Formula & System & Theory & Remark & Al Bader charge (ground state) [e] & Bader charge of Al with the core hole (hole charge included) [e] & Spread of the Al 2p3/2 initial-state shifts across like atoms (highest minus lowest) [eV] \\
\hline
fluorinated α-Al2O3(0001), with 15.3 bridging F per nm² & surface Al atom (bonded to 2 F and 3 O, and to N of the adsorbate; 0.8 Å below the adsorbate-free surface's top heavy atom; one of 2 alike) beside reacted NH (turned into FHN (with F from the slab, on Al)), coverage 0.73 per nm² & r2SCAN on r2SCAN+rVV10 geometries & other products may be lower & 2.51 & 2.99 & 0.30 \\